Simulation summary

formula, space group, system, method, remark, result
a-HfO₂ slab with 6.7 surface OH per nm², -, "reaction C3H9OSi* + H* → C3H10OSi at a full inhibitor layer of methoxytrimethylsilane (bound by SiMe3(OMe) + H* → SiC3H9* + CH4O; 2.5 per nm²), 1.19 nm² supercell", r2SCAN+rVV10, one patch of a glass that a learned potential made, Bader charge on the reacting Hf atom in the transition state 2.73 e; Bader charge on the reacting H atom in the transition state 0.64 e
"hydrogen-covered Si(001)-(2×1) surface, apart from the reaction site, with one arsenic atom in the nearest equivalent top-layer site that has no bond to the reaction site", -, "reaction Si2H6(g) → SiH3* + SiH3* (dissociative adsorption) at the two atoms of one dimer (bare Si and bare Si), no H on As, 2.36 nm² surface cell", HSE06-D3(BJ)//r2SCAN+rVV10, r2SCAN+rVV10 missed its lab check on barriers, "activation energy from the adsorbed state 0.59 eV; energy of the transition state above the separated reactants -0.07 eV; Ea,rev 2.82 eV; energetic span δE, max(Ej − Ei) with state j after state i 0.59 eV"
"initially bare α-quartz SiO2(0001), closed by siloxane bridges, after replacing 7.0 O per nm² by 2 F each", -, "reaction O(surface) + F2(g) → 2 F(surface) + 1/2 O2(g), 1.44 nm² cell", HSE06//r2SCAN+rVV10, "not checked against measurements; a rebuilt layer, which a real surface needn't reach", "cumulative average reaction energy up to this coverage, starting from zero -4.43 eV"
"atomic Cl adsorbed on hydroxylated monoclinic ZrO2(-111), with 2.3 terminal OH, 2.3 bridging OH and 2.3 H2O per nm²", -, 0.75/nm² coverage, RPBE-D3//r2SCAN+rVV10, not checked against measurements, "adsorption energy, defined as E(adsorbate/surface) − E(surface) − E(free adsorbate) -1.13 eV; adsorption energy per half Cl₂ molecule consumed, free Cl₂ as reference 0.16 eV"
interfacial Al at coincident Cu(111)/w-AlN(0001̄) (N-terminated), -, "area per solute 0.72 nm², supercell with 13:9 surface cells, rotation angle 13.9°, in-plane strains in AlN of -2.2% and -2.2%", GGA-PBEsol, "not checked against measurements; an idealized interface, with no sites tried inside the AlN", "E_seg,min (from a bulk Cu substitutional site, negative if bound) -1.04 eV"
clean Si(001)-2×1, -, "band of the rock of SiH2 bonded to C and Ge (mixed with the rock of CH3 bonded to Si; one mode per cell) at the reacting site after the step SiH3CH3(g) → SiH2CH3* + H* (at neighbouring atoms of two dimers in one row (bare Ge and bare Ge)), 2.4 nm² cell", GGA-PBEsol, not checked against measurements; the product may have lower forms, IIR per cell (E ⊥ surface) 0.0 km/mol
CuAu-I ordered In₀.₅Ga₀.₅As, -, "Ru_Ga, ordered alloy, lowest-energy configuration for each charge state", HSE06 hybrid DFT, not checked against measurements, "ΔEf (q = +1, EF = E_VBM) at a hydrostatic volume change ΔV/V0 = -1.5% -22 meV; ΔEf (q = +1, EF = E_VBM) at a hydrostatic volume change ΔV/V0 = +1.5% 22 meV; strain-induced shift in formation energy under -2% in-plane biaxial strain on (001), q = +1, EF = E_VBM 29 meV; strain-induced shift in formation energy under +2% in-plane biaxial strain on (001), q = +1, EF = E_VBM 10 meV; E_form(ε = -1%) − E_form(ε = 0), uniaxial σ ∥ [100] in tetragonal indexing, q = +1, EF = EV, lowest-energy orientation 45 meV; E_form(ε = +1%) − E_form(ε = 0), uniaxial σ ∥ [100] in tetragonal indexing, q = +1, EF = EV, lowest-energy orientation 28 meV"
Ta(NMe2)5 adsorbed on amorphous InGaZnO4 with 6.9 OH per nm², -, "coverage 0.86 × 10¹⁴ cm⁻², molecular state", RPBE-D3//r2SCAN+rVV10, "not checked against measurements; one small patch, and a learned potential made the glass; the surface is metastable, as it has a lower form; at best metastable, as a reacted form is lower in r2SCAN+rVV10", "adsorption energy, defined as E(adsorbate/surface) − E(surface) − E(free adsorbate) -1.62 eV"
"dissociative electron ionisation of an isolated CF₃CF=CH₂ molecule into CF₃CCH₂⁺, atomic fluorine and 2 outgoing electrons", -, "parent molecule: 2,3,3,3-tetrafluoropropene", B2GP-PLYP-D3(BJ)//ωB97X-D3(BJ), this method's mean absolute error is over its lab check's limit, thermodynamic threshold (T = 0 K) 14.47 eV
"Pca2₁ ZrO₂ with 6.25% La on cation sites, compensated by vacancies on 1.56% of O sites", -, "(001) thin film under 0% biaxial strain, one quasirandom Zr₃₀La₂O₆₃ supercell", GGA-PBEsol, not checked against measurements, lattice parameter a 5.284 Å; lattice parameter b 5.076 Å; cell length c 5.117 Å
gaseous Si(iBu)Cl3⁺, -, "doublet, cation of: trichloro(isobutyl)silane", ωB97X-D3(BJ), -, distance from the silicon centre to a ligand carbon atom 2.063 Å; distance from the silicon centre to a ligand chlorine atom 1.989 Å; smallest ∠(C–Si–Cl) 101 °; max. bond angle C-Si-Cl 106 °; Cl–Si–Cl interatomic angle 114 °
clean Ru(0001), -, "ordered monolayer of the amine C12H27N (R-NH2 → RNH2*, R = dodecyl)", rev-vdW-DF2, "not checked against measurements; a small difference, which magnifies errors", "reaction energy ΔEr per molecule inserted into the monolayer (from 3.97 to 4.54 molecules/nm², negative if downhill) -1.4 eV; reaction energy ΔEr per molecule inserted into the monolayer (from 4.54 to 5.29 molecules/nm², negative if downhill) -1.5 eV"
SiF₂I(a) → SiFI(a) + F(a) step on the C49-TiSi₂(021) slab terminated by Si (bulk cell with a < c < b), -, -, r2SCAN+rVV10//rev-vdW-DF2, not checked against measurements; a pose with a barely broken bond is lower, ΔE of reaction with adsorbates at infinite separation -0.12 eV
"2,2,6,6-tetramethyl-3,5-heptanedione (enol) adsorbed on bare Mo(110)", -, "coverage 0.65 × 10¹⁴ cm⁻², molecular state", r2SCAN+rVV10, -, "Q_Bader(adsorbate), net -1.48 e; adsorbate-induced work function change -1.16 eV"
surface decomposition of SiClI* to SiI* + Cl* on the Si termination of TaSi₂(101̄2), -, -, r2SCAN+rVV10//rev-vdW-DF2, not checked against measurements, ΔE of reaction with adsorbates at infinite separation -0.86 eV
Ag, Fm-3m, Cu on Ag's site, r2SCAN meta-GGA, the same calculation in PBEsol missed its lab check, triply degenerate eigenvalue of the elastic dipole tensor (> 0 for dilatation of the crystal) -3.4 eV
wurtzite AlN co-doped with Mg (8.33% of cation sites) and Hf (8.33% of cation sites), -, "(0001) thin film under -2% biaxial strain, one quasirandom Al₄₀Mg₄Hf₄N₄₈ supercell", DFT-LDA, the same calculation in r2SCAN+rVV10 missed its lab check, ε∞ perpendicular to c 4.79; out-of-plane optical dielectric constant (parallel to c) 5.09
the gas-phase dissociative electron attachment e⁻ + Si(NMe2)2 → Si(NMe2) + NMe2⁻, -, -, B2GP-PLYP-D3(BJ)//ωB97X-D3(BJ), not checked against measurements, thermodynamic threshold (T = 0 K) 3.06 eV
"free-standing ZrO₂ slab (parent phase: tetragonal P42/nmc, orientation: (101), cation layers: 6)", -, "indexed on a 3.6 × 3.6 × 5.2 Å cell, bare, doped with 1 Al for Zr and 1 interstitial H per 45 Å² cell, dopants in the second cation layer", PBEsol on r2SCAN+rVV10 geometries, not checked against measurements, "solution energy (corundum and H₂O consumed, monoclinic ZrO₂ formed) 0.708 eV per Al; change in vacuum-level discontinuity on dopant incorporation (surface near the dopants minus remote surface) -0.24 eV"
"Ba–Hg pair (neutral atoms, isolated)", -, "spin-polarized (unrestricted), lowest state found", scalar-relativistic ωB97M-V, unlike r2SCAN's, net number of unpaired electrons at 0.8 Å 4; net number of unpaired electrons at 2.8 Å 0.00; net number of unpaired electrons at 3 Å 0.00
the gas-phase ion-pair formation e⁻ + InMe2(tBu) → InMe(tBu)⁺ + CH3⁻ + e⁻, -, -, B2GP-PLYP-D3(BJ)//ωB97X-D3(BJ), not checked against measurements, thermodynamic threshold (T = 0 K) 8.22 eV
"dissociative (e,2e) reaction of gas-phase GeClI₃ leading to neutral GeClI₂ and the I⁺ ion", -, -, ωB97M-V//ωB97X-D3(BJ), not checked against measurements, thermodynamic threshold (T = 0 K) 12.58 eV
loss of NH₂ from HfF₂(NH₂) to give HfF₂ in the gas phase, -, -, CCSD(T)//ωB97X-D3(BJ), not checked against measurements; the spin-orbit correction may lower a closed shell slightly too much, bond dissociation energy at 0 K 4.24 eV
amorphous InGaO_x (In/Ga = 3/1), -, "O atom (bonded to 4 In; 3.41 Å from the defect) at an O vacancy holding one H (charge +1; as H on metal; the missing O was bonded to 3 In and 1 Ga; nearest metals Ga at 1.8 Å, In at 2.3 Å, In at 2.4 Å, In at 2.8 Å and In at 3.7 Å)", LAK on r2SCAN geometries, such values missed their lab check; a learned potential made the glass, C_Q (e²qQ/h) of ¹⁷O 3.51 MHz
gas-phase reaction Al(iPr)3 + HF → Al(iPr)2F + C3H8, -, -, transition-state theory on ωB97M-V//PBE0-D3(BJ), not checked against measurements; the reactants first form a complex; the barrier from the reactants' complex may be much higher, log10 of the pseudo-first-order rate coefficient (s⁻¹) at 200 °C under 100 Pa of the co-reactant 5.0; log10 of the pseudo-first-order rate coefficient (s⁻¹) at 300 °C under 100 Pa of the co-reactant 4.5; log10 of the pseudo-first-order rate coefficient (s⁻¹) at 400 °C under 100 Pa of the co-reactant 4.2
"Te-doped Ge (Fd-3m, 8.1×10²⁰ cm⁻³, 1.85 at.% substitutional Te)", -, "periodic array of neutral dopants, at the undoped r2SCAN lattice, conduction band edge taken at L", r2SCAN meta-GGA, not checked against measurements, "change in Fermi level penetration into the conduction band caused by the spin–orbit interaction (undoped host, rigid-band model, matched electron concentration) 0.000 eV"
anatase TiO₂ co-doped with 1 Ga and 1 Ta on Ti sites per 16 formula units, -, "stress-free orthorhombic cell (Pmm2), most stable ordering examined, axes of the anatase prototype with a ≤ b", DFT-LDA, the same calculation in r2SCAN+rVV10 missed its lab check, soft-mode frequency along the a axis 247 cm^-1; wavenumber of the soft transverse optical phonon polarised along b 248 cm^-1; frequency of the soft mode polarized along c 333 cm^-1; soft-mode fraction of the ionic dielectric constant along a 0.53; relative weight of the soft mode in the phonon part of the permittivity (E ∥ b) 0.65; relative weight of the soft mode in the phonon part of the permittivity (E ∥ c) 0.34
alpha-Al₂O₃, -, "N_O, charge +2, spin 1/2, about C1 symmetry, nucleus: Al with 5 O at 1.83 to 1.96 Å and 1 N at 2.11 Å, 2.11 Å from the atom with the most spin", PBEsol on HSE06 geometries, -, ²⁷Al nuclear quadrupole coupling constant (NQCC) 4.22 MHz; site spin magnetisation (Voronoi-cell integration) 0.005 electrons
loss of neutral PF₃ from W(CO)₄(PF₃)⁻ to form W(CO)₄⁻ in the gas phase, -, -, ωB97M-V//ωB97X-D3(BJ), not checked against measurements, D(0 K) 2.16 eV
zinc-blende AsIn, -, Nᵢ, DD-RSH-CAM, a lower state may be missing; this method missed its lab check, highest stable defect charge state 1 e; minimum stable charge state 0.00 e
MgO, #225, Pdᵢ, DD-RSH-CAM, a lower state may be missing; less sure for a partly filled d or f shell; a charge may not be stable; the host's gap may be too wide; this method missed its lab check, (0/−1) acceptor level above the valence band 8.45 eV; (0/−1) acceptor level below the conduction band 0.08 eV
SiClN(CH3)2 adsorbed on Ru/Si-terminated CsCl-type RuSi(110), -, -, RPBE//rev-vdW-DF2, the same calculation in rev-vdW-DF2 missed its lab check, "ΔE_form against gas-phase CH₄, NH₃, SiH₄, HCl and H₂ 0.70 eV"